Simulation summary

compound & symmetry & system & theory & remark & result \\
\hline
wurtzite BeO & - & Ge-for-Be substitution, +2 charge state, 1 × 10²⁰ defects per cm³, excluding scattering by free carriers, isotropic average & PBEsol (partly with r2SCAN force constants) + T-matrix and Boltzmann transport & the same calculation in r2SCAN missed its lab check on dopants that give free carriers; the defect's scattering is probably a little low & LTC at 300 K with the defect modelled solely by changes in interatomic force constants 236 W m⁻¹ K⁻¹ \\
3C-GaP & - & H-for-P substitution, q = +2, H relaxed off-site, no electron–phonon scattering & PBEsol (partly with r2SCAN force constants) + T-matrix and Boltzmann transport & the same calculation in r2SCAN missed its lab check on dopants that give free carriers; the defect's scattering is probably a little low; rough, as an atom is too loosely held to be harmonic & lattice thermal conductivity (LTC) with 1 × 10^17 defects/cm^3 at T = 300 K 94.0 W m⁻¹ K⁻¹; phonon thermal conductivity at 300 K and a defect density of 1 × 10¹⁸ cm⁻³ 78.4 W m⁻¹ K⁻¹; κ_lat(300 K) at a defect concentration of 1×10¹⁹ cm⁻³ 46.5 W m⁻¹ K⁻¹; 300 K lattice thermal conductivity at a defect density of 1E20 cm-3 20.1 W m⁻¹ K⁻¹ \\
wurtzite GaN & P63mc & Na on Ga's site, charge -2, no free-carrier scattering, 1e20 defects/cm³, averaged over directions & PBEsol (partly with r2SCAN force constants) + T-matrix and Boltzmann transport & the same calculation in r2SCAN missed its lab check on dopants that give free carriers; the defect's scattering is probably a little low & phonon thermal conductivity at 300 K with mean free paths limited to 20 nm by boundary scattering 17.0 W m⁻¹ K⁻¹; phonon thermal conductivity at 300 K with mean free paths limited to 100 nm by boundary scattering 39.7 W m⁻¹ K⁻¹; phonon thermal conductivity at 300 K with mean free paths limited to 1000 nm by boundary scattering 75.6 W m⁻¹ K⁻¹ \\
4H-SiC & - & Li interstitial, 4H phase, 1 × 10^20 cm^-3 of defects with charge +1, ignoring phonon scattering by free carriers & r2SCAN + T-matrix and Boltzmann transport & this method missed its lab check on dopants that give free carriers; the defect's scattering is probably a little low & in-plane (⊥ c) lattice thermal conductivity at 300 K 372 W m⁻¹ K⁻¹; c-axis lattice thermal conductivity κL at 300 K 316 W m⁻¹ K⁻¹ \\